Task: estimate the DFT-LDA result for TiMo2TaSe8 in Pmm2.
Answer: electronic DOS in a window of about ±0.4 eV centered on the Fermi energy 0.608 states/eV per atom

Task: estimate the r2SCAN+D3(BJ) result for a neutral Zn vacancy in Zn2Ga3Al6 in R-3m (44-atom cell).
Answer: electronic DOS in a window of about ±0.4 eV centered on the Fermi energy 0.323 states/eV per atom

Task: estimate the HSE result for rhombohedral Sr2IrZn in R3m.
Answer: electronic DOS in a window of about ±0.4 eV centered on the Fermi energy 0.500 states/eV per atom

Q: What does GGA-PBEsol give for a neutral iron-on-germanium antisite in tetragonal ordered Fe3Ge0.5Si0.5 in P4/mmm (simulation box of 32 atoms)?
A: The electronic DOS in a window of about ±0.4 eV centered on the Fermi energy is 0.936 states/eV per atom, the spin polarization near EF is -32.57 %, the net μ_spin per cell is 53.63 μB and the maximum spin magnetic moment on a single atom is 2.438 μB.

Q: What does AM05 give for a chromium atom occupying a niobium lattice site in cubic NbCo2 in Fd-3m (substituted fraction x = 1/8)?
A: The electronic DOS in a window of about ±0.4 eV centered on the Fermi energy is 1.484 states/eV per atom, the spin polarization near EF is -4.77 % and the maximum spin magnetic moment on a single atom is 2.269 μB.

Q: What does r²SCAN give for trigonal Mo3RuFe8 in P3m1 (remark: doubtful)?
A: The electronic DOS in a window of about ±0.4 eV centered on the Fermi energy is 1.081 states/eV per atom, the spin polarization near EF is -12.51 % and the maximum spin magnetic moment on a single atom is 2.386 μB.

Q: What does HISS give for orthorhombic Ni4AlGe in Pmc21?
A: The electronic DOS in a window of about ±0.4 eV centered on the Fermi energy is 0.244 states/eV per atom.

Task: estimate the HISS result for Ga substituting for Sc (next to 3 Se and 3 Te) in Sc3Te2Se2 in P-1 (1 in 12).
Answer: electronic DOS in a window of about ±0.4 eV centered on the Fermi energy 0.204 states/eV per atom

Q: What does HSE give for an yttrium atom occupying a lanthanum lattice site in tetragonal LaZnAl in P4/nmm (x_Y = 25%)?
A: The electronic DOS in a window of about ±0.4 eV centered on the Fermi energy is 0.646 states/eV per atom.

Task: estimate the r2SCAN+rVV10 result for a germanium atom occupying a silicon lattice site (4-fold site) in monoclinic Zr2NiSi2 in C2/m (substituted fraction x = 1/12).
Answer: electronic DOS in a window of about ±0.4 eV centered on the Fermi energy 0.508 states/eV per atom

Q: What does MGGAC give for W substituting for Ta in Ta4AlSi in P4/mcc (1 in 16)?
A: The electronic DOS in a window of about ±0.4 eV centered on the Fermi energy is 0.535 states/eV per atom.

Task: estimate the r²SCAN result for tetragonal NiTeO in P4/nmm.
Answer: electronic DOS in a window of about ±0.4 eV centered on the Fermi energy 0.718 states/eV per atom

Q: What does r2SCAN+SOC give for orthorhombic Zr5Rh2Pt in Fmmm?
A: The electronic DOS in a window of about ±0.4 eV centered on the Fermi energy is 1.057 states/eV per atom.

Q: What does MVS give for a neutral missing yttrium atom (next to 2 As, 1 Sb and 3 Se) in monoclinic Y4SbAsSe2 in P2/m (simulation box of 32 atoms)?
A: The electronic DOS in a window of about ±0.4 eV centered on the Fermi energy is 0.273 states/eV per atom.

Q: What does HSE give for a neutral arsenic-on-phosphorus antisite in monoclinic Y4AsP2 in P21/m (simulation box of 28 atoms)?
A: The electronic DOS in a window of about ±0.4 eV centered on the Fermi energy is 0.452 states/eV per atom.

Q: What does r²SCAN give for cubic AgCuAl6 in Fm-3m (remark: doubtful)?
A: The electronic DOS in a window of about ±0.4 eV centered on the Fermi energy is 0.370 states/eV per atom.

Task: estimate the HSE result for a lead atom occupying a tin lattice site in tetragonal La2Pt3Al4Sn in P-4m2 (substituted fraction x = 1/4).
Answer: electronic DOS in a window of about ±0.4 eV centered on the Fermi energy 0.479 states/eV per atom

Q: What does HISS give for hexagonal V4InC2Sb in P-6m2?
A: The electronic DOS in a window of about ±0.4 eV centered on the Fermi energy is 0.411 states/eV per atom.

Q: What does SCAN+rVV10 give for La substituting for Ba in Ba2Pt4Ga3Sb in C222 (1 in 6)?
A: The electronic DOS in a window of about ±0.4 eV centered on the Fermi energy is 0.385 states/eV per atom.

Q: What does r2SCAN+D3(BJ)-ATM+SOC give for a neutral Pt vacancy (site 2 of 3) in Mg2Pt5Au in Pbam (32-atom cell)?
A: The electronic DOS in a window of about ±0.4 eV centered on the Fermi energy is 0.700 states/eV per atom.

Q: What does r²SCAN give for a neutral missing magnesium atom (12-fold site) in tetragonal Mg3Sc4Cu in P4/mmm (simulation box of 32 atoms)?
A: The electronic DOS in a window of about ±0.4 eV centered on the Fermi energy is 0.992 states/eV per atom.

Task: estimate the GGA-PBEsol result for an indium atom occupying a molybdenum lattice site in A15 Mo3Ge (substituted fraction x = 1/24).
Answer: electronic DOS in a window of about ±0.4 eV centered on the Fermi energy 0.535 states/eV per atom

Q: What does HISS give for a neutral ruthenium-on-tantalum antisite (next to 6 Ru and 8 Ta) in orthorhombic Ta2Ru in Cmcm (simulation box of 36 atoms)?
A: The electronic DOS in a window of about ±0.4 eV centered on the Fermi energy is 0.400 states/eV per atom.

Q: What does r2SCAN+SOC give for a titanium atom occupying a scandium lattice site in rhombohedral MgLaSc2Pd4 in R-3m (substituted fraction x = 1/8)?
A: The electronic DOS in a window of about ±0.4 eV centered on the Fermi energy is 0.634 states/eV per atom.

Task: estimate the r2SCAN+rVV10 result for a neutral Rh vacancy in CaYRh2 in P4/mmm (32-atom cell).
Answer: electronic DOS in a window of about ±0.4 eV centered on the Fermi energy 0.400 states/eV per atom

Q: What does r²SCAN give for Hf4Pd in I4/mmm?
A: The electronic DOS in a window of about ±0.4 eV centered on the Fermi energy is 0.936 states/eV per atom.

Q: What does vdW-DF3-opt1 give for a selenium atom occupying a chlorine lattice site in hexagonal La5Sn3Cl in P63/mcm (substituted fraction x = 1/4)?
A: The electronic DOS in a window of about ±0.4 eV centered on the Fermi energy is 0.807 states/eV per atom.

Task: estimate the r²SCAN result for an yttrium atom occupying a lanthanum lattice site in orthorhombic LaRh2P2 in Cmme (substituted fraction x = 1/6).
Answer: electronic DOS in a window of about ±0.4 eV centered on the Fermi energy 0.488 states/eV per atom

Task: estimate the r²SCAN result for a chlorine atom occupying a fluorine lattice site (site 2 of 3) in orthorhombic Ba2F5 in Ibam (x_Cl = 10%).
Answer: electronic DOS in a window of about ±0.4 eV centered on the Fermi energy 0.328 states/eV per atom

Task: estimate the GGA-PBEsol result for trigonal Fe2Co in P-3m1 (remark: doubtful).
Answer: electronic DOS in a window of about ±0.4 eV centered on the Fermi energy 0.839 states/eV per atom

Task: estimate the HSE result for a neutral Al interstitial in Ga2Al in P4/mmm (54-atom cell).
Answer: electronic DOS in a window of about ±0.4 eV centered on the Fermi energy 0.332 states/eV per atom

Task: estimate the GGA-PBEsol result for tetragonal Sc2CrIr5B2 in P4/mbm.
Answer: electronic DOS in a window of about ±0.4 eV centered on the Fermi energy 0.506 states/eV per atom, spin polarization near EF 59.78 % and maximum spin magnetic moment on a single atom 2.299 μB